DFT results

BiGeTe3 [P-31m]; hybrid DFT (HSE06); calculated min. direct gap 0.83 eV